First-principles data

## Ac₃O₃(BO₃) (Cmc2₁, no. 36)
DFT (r2SCAN) results
calculated density: 7.82 g cm⁻³
ΔE vs. competing phases: 117 meV/atom
cohesive energy: 6.75 eV per atom

## Ta7C8 (Fm-3m)
DFT (r2SCAN) results
calculated density: 12.94 g cm⁻³
ΔE vs. competing phases: 205 meV/atom
cohesive energy: 8.18 eV per atom
total DOS at the Fermi energy: 0.20 per eV per atom